Crystal  System  Theory  Remark  Equilibrium areal density of the adsorbate at 200 °C and an AlF pressure of 10 Pa [per nm²]  Equilibrium areal density of the adsorbate at 300 °C and an AlF pressure of 10 Pa [per nm²]  Equilibrium areal density of the adsorbate at 400 °C and an AlF pressure of 10 Pa [per nm²]
AlF/Ir(100)  1.19 nm² cell  harmonic free energies on r2SCAN+rVV10//rev-vdW-DF2  not checked against measurements; rough, and ignores reactions; a lower bound, as no denser layer was counted  13.4  13.4  13.4